First-principles data

compound; case; method; remark; Δσ_ideal/σ_ideal,bulk with the bulk reference loaded the same way in its primitive cell [%]
the Σ51 (117)[1-10] symmetric tilt grain boundary in fcc Cu; pulled along its normal at 0 K with the lateral lattice held, 48-site bicrystal 2.5 Å across at its narrowest with boundaries 12 Å apart; r2SCAN; not checked against measurements; -30.8